Calculated properties

Calculations on the Mn-Mn pair (Mn on Cu's site) in CuAl2 [I4/mcm] (θ phase structure, 96-site supercell, 4.84 Å apart, on lattice sites 4.79 Å apart, sharing 1 host neighbour, antiparallel moments) with DFT-r2SCAN (remark: the functionals find different magnetic states) yield a magnetic moment on the Mn atom of 2.80 μ_B.